DFT results

Task: estimate the DFT-r2SCAN result for Ti₄BBi₂ in No. 87.
Answer: worst-axis ρ0λ 50.7 ×10⁻¹⁶ Ω m²

Q: What does DFT-r2SCAN give for Sc₃Ni₇Cu₂ intermetallic in No. 166?
A: The worst-axis ρ0λ is 17.7 ×10⁻¹⁶ Ω m².